First-principles data

## CoCrO(PO4) (C2/m)
r²SCAN+U results
spin polarisation of the current along its most favourable direction: 0.0 %
largest altermagnetic splitting between spin-up and spin-down bands: 0.00 eV
average altermagnetic spin splitting: 0.000 eV
energy by which the lowest altermagnetic ordering is favored over its best non-AM competitor: -17.0 meV per magnetic atom

## Na4FeI6F (#216)
r²SCAN+U results
spin polarisation of the current along its most favourable direction: 0.0 %
largest altermagnetic splitting between spin-up and spin-down bands: 0.00 eV
average altermagnetic spin splitting: 0.000 eV

## LiTiF4 (#109)
r²SCAN+rVV10 results
spin polarisation of the current along its most favourable direction: 0.0 %
largest altermagnetic splitting between spin-up and spin-down bands: 0.00 eV
average altermagnetic spin splitting: 0.000 eV
energy by which the lowest altermagnetic ordering is favored over its best non-AM competitor: -14.8 meV per magnetic atom

## Mn2CrSbO6 (P21/c)
r²SCAN+U results
spin polarisation of the current along its most favourable direction: 0.0 %
largest altermagnetic splitting between spin-up and spin-down bands: 0.00 eV
average altermagnetic spin splitting: 0.000 eV
energy by which the lowest altermagnetic ordering is favored over its best non-AM competitor: -2.6 meV per magnetic atom

## Rb3NaRu2O8 (#164)
r2SCAN results
spin polarisation of the current along its most favourable direction: 0.0 %
largest altermagnetic splitting between spin-up and spin-down bands: 0.00 eV
average altermagnetic spin splitting: 0.000 eV

## Li4MnH6 (#229)
r2SCAN results
spin polarisation of the current along its most favourable direction: 0.0 %
largest altermagnetic splitting between spin-up and spin-down bands: 0.00 eV
average altermagnetic spin splitting: 0.000 eV

## TlNi2Se3 (P-6m2)
r2SCAN results
spin polarisation of the current along its most favourable direction: 0.0 %
largest altermagnetic splitting between spin-up and spin-down bands: 0.49 eV
average altermagnetic spin splitting: 0.049 eV
energy by which the lowest altermagnetic ordering is favored over its best non-AM competitor: 9.4 meV per magnetic atom

## Cs4MnSb2Cl12 (R-3m)
r²SCAN+U+rVV10 results
spin polarisation of the current along its most favourable direction: 0.0 %
largest altermagnetic splitting between spin-up and spin-down bands: 0.00 eV
average altermagnetic spin splitting: 0.000 eV

## perovskite RbCuF3 (#140)
r2SCAN results
spin polarisation of the current along its most favourable direction: 0.0 %
largest altermagnetic splitting between spin-up and spin-down bands: 0.00 eV
average altermagnetic spin splitting: 0.000 eV

## calcite-type VBO3
r²SCAN+U results
spin polarisation of the current along its most favourable direction: 0.0 %
largest altermagnetic splitting between spin-up and spin-down bands: 0.00 eV
average altermagnetic spin splitting: 0.000 eV
energy by which the lowest altermagnetic ordering is favored over its best non-AM competitor: -21.8 meV per magnetic atom

## CuMnInTe3 (#9)
r2SCAN results
spin polarisation of the current along its most favourable direction: 0.0 %
largest altermagnetic splitting between spin-up and spin-down bands: 0.00 eV
average altermagnetic spin splitting: 0.000 eV
energy by which the lowest altermagnetic ordering is favored over its best non-AM competitor: -2.5 meV per magnetic atom

## Co3O4 (#227)
r²SCAN+U results
spin polarisation of the current along its most favourable direction: 0.0 %
largest altermagnetic splitting between spin-up and spin-down bands: 0.00 eV
average altermagnetic spin splitting: 0.000 eV

## Cu5O2(AsO4)2 (P-1)
r2SCAN results
spin polarisation of the current along its most favourable direction: 0.0 %
largest altermagnetic splitting between spin-up and spin-down bands: 0.00 eV
average altermagnetic spin splitting: 0.000 eV

## BaMoO3 (#15)
r²SCAN+U results
spin polarisation of the current along its most favourable direction: 0.0 %
largest altermagnetic splitting between spin-up and spin-down bands: 0.00 eV
average altermagnetic spin splitting: 0.000 eV
energy by which the lowest altermagnetic ordering is favored over its best non-AM competitor: -23.0 meV per magnetic atom

## LiMgIrO4 (#74)
r2SCAN results
spin polarisation of the current along its most favourable direction: 0.0 %
largest altermagnetic splitting between spin-up and spin-down bands: 0.00 eV
average altermagnetic spin splitting: 0.000 eV
energy by which the lowest altermagnetic ordering is favored over its best non-AM competitor: -23.6 meV per magnetic atom

## KCuMnF6 (#15)
r2SCAN results
spin polarisation of the current along its most favourable direction: 0.0 %
largest altermagnetic splitting between spin-up and spin-down bands: 0.00 eV
average altermagnetic spin splitting: 0.000 eV

## K6MnS4 (#186)
r²SCAN+rVV10 results
spin polarisation of the current along its most favourable direction: 0.0 %
largest altermagnetic splitting between spin-up and spin-down bands: 0.00 eV
average altermagnetic spin splitting: 0.000 eV
energy by which the lowest altermagnetic ordering is favored over its best non-AM competitor: -0.4 meV per magnetic atom

## VPO4 (Pmn21)
r²SCAN+rVV10 results
spin polarisation of the current along its most favourable direction: 0.0 %
largest altermagnetic splitting between spin-up and spin-down bands: 0.00 eV
average altermagnetic spin splitting: 0.000 eV
energy by which the lowest altermagnetic ordering is favored over its best non-AM competitor: -52.7 meV per magnetic atom

## MnTiF6 (#148)
r²SCAN+U results
spin polarisation of the current along its most favourable direction: 0.0 %
largest altermagnetic splitting between spin-up and spin-down bands: 0.00 eV
average altermagnetic spin splitting: 0.000 eV

## Cu2FeI4 (#121)
r²SCAN+rVV10 results
spin polarisation of the current along its most favourable direction: 0.0 %
largest altermagnetic splitting between spin-up and spin-down bands: 0.00 eV
average altermagnetic spin splitting: 0.000 eV

## trirutile CoSb2O6
r2SCAN results
spin polarisation of the current along its most favourable direction: 0.0 %
largest altermagnetic splitting between spin-up and spin-down bands: 0.00 eV
average altermagnetic spin splitting: 0.000 eV
energy by which the lowest altermagnetic ordering is favored over its best non-AM competitor: -9.6 meV per magnetic atom

## V2FeB2 (#127)
r2SCAN results
spin polarisation of the current along its most favourable direction: 0.0 %
largest altermagnetic splitting between spin-up and spin-down bands: 0.23 eV
average altermagnetic spin splitting: 0.031 eV
energy by which the lowest altermagnetic ordering is favored over its best non-AM competitor: 13.3 meV per magnetic atom

## Cs2V5O13 (#107)
r²SCAN+U results
spin polarisation of the current along its most favourable direction: 0.0 %
largest altermagnetic splitting between spin-up and spin-down bands: 0.00 eV
average altermagnetic spin splitting: 0.000 eV

## K3NbH6 (#14)
r2SCAN results
spin polarisation of the current along its most favourable direction: 0.0 %
largest altermagnetic splitting between spin-up and spin-down bands: 0.00 eV
average altermagnetic spin splitting: 0.000 eV
energy by which the lowest altermagnetic ordering is favored over its best non-AM competitor: -1.1 meV per magnetic atom

## RbMnF4 (#14)
r²SCAN+U results
spin polarisation of the current along its most favourable direction: 0.0 %
largest altermagnetic splitting between spin-up and spin-down bands: 0.00 eV
average altermagnetic spin splitting: 0.000 eV
energy by which the lowest altermagnetic ordering is favored over its best non-AM competitor: -27.5 meV per magnetic atom

## ZnFeVO4 (#74)
r²SCAN+U results
spin polarisation of the current along its most favourable direction: 0.0 %
largest altermagnetic splitting between spin-up and spin-down bands: 0.00 eV
average altermagnetic spin splitting: 0.000 eV

## Ni5SbO8 (#71)
r²SCAN+U results
spin polarisation of the current along its most favourable direction: 0.0 %
largest altermagnetic splitting between spin-up and spin-down bands: 0.00 eV
average altermagnetic spin splitting: 0.000 eV
energy by which the lowest altermagnetic ordering is favored over its best non-AM competitor: -2.0 meV per magnetic atom

## Cs2MgVCl6 (#164)
r²SCAN+U results
spin polarisation of the current along its most favourable direction: 0.0 %
largest altermagnetic splitting between spin-up and spin-down bands: 0.00 eV
average altermagnetic spin splitting: 0.000 eV

## VCl2 (#227)
r²SCAN+U+rVV10 results
spin polarisation of the current along its most favourable direction: 0.0 %
largest altermagnetic splitting between spin-up and spin-down bands: 0.00 eV
average altermagnetic spin splitting: 0.000 eV
energy by which the lowest altermagnetic ordering is favored over its best non-AM competitor: -0.7 meV per magnetic atom

## CrSnOsO6 (#102)
r²SCAN+U results
spin polarisation of the current along its most favourable direction: 0.0 %
largest altermagnetic splitting between spin-up and spin-down bands: 0.00 eV
average altermagnetic spin splitting: 0.000 eV
energy by which the lowest altermagnetic ordering is favored over its best non-AM competitor: -37.0 meV per magnetic atom

## PbReO3 (#227)
r2SCAN results
spin polarisation of the current along its most favourable direction: 0.0 %
largest altermagnetic splitting between spin-up and spin-down bands: 0.00 eV
average altermagnetic spin splitting: 0.000 eV
energy by which the lowest altermagnetic ordering is favored over its best non-AM competitor: -38.2 meV per magnetic atom

## CuNiO(SO4) (#2)
r²SCAN+U results
spin polarisation of the current along its most favourable direction: 0.0 %
largest altermagnetic splitting between spin-up and spin-down bands: 0.00 eV
average altermagnetic spin splitting: 0.000 eV